According to r2SCAN ΔSCF, an In atom (neighbours O at 2.06, 2.13, 2.28, 2.32 and 2.48 Å; H at 1.80 Å; nearest metal Ga at 3.01 Å; 1.8 Å from the defect) at interstitial H (charge -1; as H on metal; nearest metals In at 1.8 Å, Zn at 2.7 Å, Zn at 2.7 Å, Ga at 2.9 Å and Ga at 3.3 Å) in InGaZnO4 (amorphous, low density, 5.24 g/cm³) (remark: not checked against measurements; a learned potential made the glass; usually not the lowest form at this charge; without the cell's charged background, about 0.2 eV higher per unit of positive charge) has an In 3d XPS binding energy shift vs. the mean over In atoms in the defect-free film of -0.42 eV.